Calculated properties

v2-sregTM run on W4Pt (space group R-3m) finished: density of states within about 0.2 eV of the Fermi level = 0.956 states/eV per atom
PBEsol run on Ba2SrNSb (space group P4/mmm) (remark: without LO-TO splitting) finished: highest zone-center phonon = 139 cm-1
LDA run on Nb2S (space group P4/nmm), +1% [110] uniaxial strain finished: density of states within about 0.2 eV of the Fermi level = 0.641 states/eV per atom, energy relative to the unstrained cell = 1.329 meV/atom, uniaxial stress, positive in tension = 2.711 GPa
HSE03 run on Si4GeC3 (space group P-43m), (001) in-plane biaxial strain of -0.8% finished: volume = 12.5 Å³/atom
r2SCAN run on ZrAuAl (space group P63/mmc), -1.5% uniaxial strain along [11-20] finished: lattice constant a = 4.418 Å, lattice constant c = 6.565 Å, density = 9.513 g/cm³, mean distance to the nearest neighbour = 2.693 Å, shortest distance from Au to its first shell of neighbours = 2.533 Å, longest distance from Au to its first shell of neighbours = 2.554 Å
r2SCAN run on RhSn2 (space group Fm-3m), (001) in-plane biaxial strain of +1% finished: density = 8.764 g/cm³, mean distance to the nearest neighbour = 2.757 Å, shortest distance from Sn to its first shell of neighbours = 2.757 Å, longest distance from Sn to its first shell of neighbours = 2.757 Å, strain normal to the (001) plane = -1.074 % [experiment: unstrained RhSn2 (CoGe2 type): density 9.39 g/cm³ (low-temperature form)]
HSE06 run on Cs2LiSb (space group F-43m) finished: formation energy = -0.33 eV/atom
r2SCAN run on FeGa2S4 (space group P-42m), on the lattice of FeGa2Se4 (remark: without LO-TO splitting) finished: highest zone-center phonon = 307 cm-1
DD-RSH-CAM run on SbI3Br2Cl6 (space group P-1), 3 GPa finished: calculated smallest direct gap = 2.523 eV
AFQMC run on Be4SeS3 (space group Amm2) finished: cohesive energy = 4.387 eV/atom
HSE06 run on Sn2Si3 (space group R3m) finished: volume = 25.6 Å³/atom
AM05 run on AlB3As4 (space group R3m) finished: density of states within about 0.2 eV of the Fermi level = 0.081 states/eV per atom
PBEsol run on Sn4ZnPbS2Te4 (space group Cm) finished: calculated band gap = 0.50 eV
PBEsol run on Zn3TeO2 (space group Cmc21) finished: bulk modulus = 100 GPa
PBEsol run on Ga2AlAsSeS2 (space group Cm) finished: bulk modulus = 43 GPa
PBEsol run on TlSbF6 (space group C2/m), (001) in-plane biaxial strain of -0.5% finished: static dielectric constant = 7.5
PBEsol run on LaAg3Si2 (space group Cmmm), same cell size and shape as LaAg3Al2 finished: electron-phonon coupling constant λ = 0.761, electrons' mean free path at 300 K = 5.176 nm
LDA run on Al2CS (space group P-4m2), 1.5 GPa finished: volume = 14.6 Å³/atom
HSE06 run on LiYAuGa (space group F-43m) finished: calculated smallest direct gap = 1.409 eV
r2SCAN run on Ba2Sn3O8 (space group C2/m), +1.5% biaxial strain in the (001) plane finished: volume = 16.5 Å³/atom
HSE06 run on KH (space group P6_3/mmc) finished: calculated smallest direct gap = 4.421 eV
r2SCAN run on NbWSnP (space group Imm2) finished: formation energy = -0.16 eV/atom
PBEsol run on RbNbTe3 (space group Cmc2_1) finished: calculated band gap = 0.00 eV
r2SCAN+rVV10 run on ScZrRuCu (space group P4mm) finished: volume = 16.9 Å³/atom